formula	space group	theory	result
Pd₂InBi	Pbcm	r²SCAN	average atomic basin volume of palladium from Bader analysis 20.2 Å³; average atomic basin volume of indium from Bader analysis 19.8 Å³; average atomic basin volume of bismuth from Bader analysis 24.9 Å³
PrRh₃C	Pm-3m	r²SCAN	average atomic basin volume of praseodymium from Bader analysis 16.9 Å³; average atomic basin volume of rhodium from Bader analysis 16.7 Å³; average atomic basin volume of carbon from Bader analysis 8.2 Å³
Co₃NiP₂	Pmc2₁	r²SCAN	average atomic basin volume of cobalt from Bader analysis 9.6 Å³; average atomic basin volume of nickel from Bader analysis 9.9 Å³; average atomic basin volume of phosphorus from Bader analysis 12.4 Å³
CsCmTe4	P4/nbm	r2SCAN+rVV10	average atomic basin volume of cesium from Bader analysis 40.8 Å³; average QTAIM atomic volume of Cm 21.5 Å³; average atomic basin volume of tellurium from Bader analysis 39.9 Å³
Rb2NaMoF6	Fm-3m	r2SCAN+U	average atomic basin volume of rubidium from Bader analysis 24.4 Å³; average atomic basin volume of sodium from Bader analysis 7.6 Å³; average atomic basin volume of molybdenum from Bader analysis 12.3 Å³; average atomic basin volume of fluorine from Bader analysis 15.2 Å³
Sn₃Sb	P4/mmm	r2SCAN+rVV10	average atomic basin volume of tin from Bader analysis 27.3 Å³; average atomic basin volume of antimony from Bader analysis 31.2 Å³
TlY₂PuO₈	Cmmm	r²SCAN	average atomic basin volume of thallium from Bader analysis 17.3 Å³; average atomic basin volume of yttrium from Bader analysis 12.8 Å³; average atomic basin volume of plutonium from Bader analysis 12.9 Å³; average atomic basin volume of oxygen from Bader analysis 14.9 Å³
Zr₃Fe₈Co	R3m	r²SCAN	average atomic basin volume of zirconium from Bader analysis 14.0 Å³; average atomic basin volume of iron from Bader analysis 14.1 Å³; average atomic basin volume of cobalt from Bader analysis 15.1 Å³
BaMg2Ga6	Immm	r²SCAN	average atomic basin volume of barium from Bader analysis 27.4 Å³; average atomic basin volume of magnesium from Bader analysis 6.8 Å³; average atomic basin volume of gallium from Bader analysis 26.2 Å³
C20H12N4NiS8	P-1	r2SCAN+rVV10	average atomic basin volume of nickel from Bader analysis 13.3 Å³; average atomic basin volume of carbon from Bader analysis 9.4 Å³; average atomic basin volume of nitrogen from Bader analysis 21.5 Å³; average atomic basin volume of hydrogen from Bader analysis 6.4 Å³; average atomic basin volume of sulfur from Bader analysis 23.7 Å³
Cs₃TlGe₂O₇	C2/c	r²SCAN	average atomic basin volume of cesium from Bader analysis 36.4 Å³; average atomic basin volume of thallium from Bader analysis 18.5 Å³; average atomic basin volume of germanium from Bader analysis 8.1 Å³; average atomic basin volume of oxygen from Bader analysis 18.0 Å³
lanthanum fluorosulfide (LaSF)	P-6m2	r²SCAN	average atomic basin volume of lanthanum from Bader analysis 19.2 Å³; average atomic basin volume of sulfur from Bader analysis 28.7 Å³; average atomic basin volume of fluorine from Bader analysis 11.8 Å³
tetratin triphosphide (Sn₄P₃)	R-3m	r²SCAN	average atomic basin volume of tin from Bader analysis 22.6 Å³; average atomic basin volume of phosphorus from Bader analysis 24.3 Å³
FeMo₂O₈(O₂)	P-1	r2SCAN+rVV10	average atomic basin volume of iron from Bader analysis 8.3 Å³; average atomic basin volume of molybdenum from Bader analysis 9.2 Å³; average atomic basin volume of oxygen from Bader analysis 14.5 Å³
Ag₆Zn₃In	P2₁/m	r²SCAN	average atomic basin volume of silver from Bader analysis 18.0 Å³; average atomic basin volume of zinc from Bader analysis 13.4 Å³; average atomic basin volume of indium from Bader analysis 19.0 Å³
Ag₂ScNpO₆	P2₁/c	r²SCAN	average atomic basin volume of silver from Bader analysis 16.9 Å³; average atomic basin volume of scandium from Bader analysis 8.3 Å³; average atomic basin volume of neptunium from Bader analysis 12.9 Å³; average atomic basin volume of oxygen from Bader analysis 12.3 Å³
Rb₂KHg₂Cl₇	I4/mmm	r2SCAN+rVV10	average atomic basin volume of rubidium from Bader analysis 29.5 Å³; average atomic basin volume of potassium from Bader analysis 24.3 Å³; average atomic basin volume of mercury from Bader analysis 18.8 Å³; average atomic basin volume of chlorine from Bader analysis 32.9 Å³
lacunar spinel GaNb₄Se₈	-	r²SCAN	average atomic basin volume of gallium from Bader analysis 15.0 Å³; average atomic basin volume of niobium from Bader analysis 14.3 Å³; average atomic basin volume of selenium from Bader analysis 27.1 Å³
Pd₆ZnSb	P4/mmm	r²SCAN	average atomic basin volume of palladium from Bader analysis 15.8 Å³; average atomic basin volume of zinc from Bader analysis 11.5 Å³; average atomic basin volume of antimony from Bader analysis 16.6 Å³
LaYRhPd	F-43m	r²SCAN	average atomic basin volume of lanthanum from Bader analysis 20.8 Å³; average atomic basin volume of yttrium from Bader analysis 15.8 Å³; average atomic basin volume of rhodium from Bader analysis 27.1 Å³; average atomic basin volume of palladium from Bader analysis 25.4 Å³
Y5ScIr6	Cmmm	r²SCAN	average atomic basin volume of yttrium from Bader analysis 13.4 Å³; average atomic basin volume of scandium from Bader analysis 10.2 Å³; average atomic basin volume of iridium from Bader analysis 25.8 Å³
Fr2SnPo3	C2/m	r2SCAN+rVV10	average atomic basin volume of francium from Bader analysis 47.2 Å³; average atomic basin volume of tin from Bader analysis 29.0 Å³; average atomic basin volume of polonium from Bader analysis 57.4 Å³
PtGaAl	F-43m	r²SCAN	average atomic basin volume of platinum from Bader analysis 30.3 Å³; average atomic basin volume of gallium from Bader analysis 14.5 Å³; average atomic basin volume of aluminum from Bader analysis 6.9 Å³
LaNi₃ZnAl	P2/m	r²SCAN	average atomic basin volume of lanthanum from Bader analysis 20.5 Å³; average atomic basin volume of nickel from Bader analysis 15.8 Å³; average atomic basin volume of zinc from Bader analysis 15.7 Å³; average atomic basin volume of aluminum from Bader analysis 9.4 Å³